First-principles data

* lead tin sulfide Pb3SnS4 (space group Amm2, #38): r²SCAN volume per atom 26.1 Å³ per atom
* As3 Ga4 In1 N2 (space group R3m, #160), under an applied pressure of 6 GPa: HSE volume per atom 17.8 Å³ per atom
* LiAgSe (space group Cmme): r²SCAN-L volume per atom 21.6 Å³ per atom
* scandium hafnium zirconium nitride ScHfZr2N (space group P4/mmm, #123): PET-MAD-S 1.6 (machine-learned potential) volume per atom 18.8 Å³ per atom